According to rev-vdW-DF2 with spin-orbit coupling, a 5-layer stack of BN in Ab Ba Ac Ba Ab stacking (stacking listed bottom to top, anions in uppercase) (remark: not checked against measurements) has a conduction band edge at M with respect to the vacuum level above the slab of -1.760 eV, a layer-projected weight of the conduction band minimum (CBM) on layer 1 from the bottom of 6 %, a layer-projected weight of the conduction band minimum (CBM) on layer 2 from the bottom of 20 %, a layer-projected weight of the conduction band minimum (CBM) on layer 3 from the bottom of 47 %, a layer-projected weight of the conduction band minimum (CBM) on layer 4 from the bottom of 20 % and a layer-projected weight of the conduction band minimum (CBM) on layer 5 from the bottom of 6 %.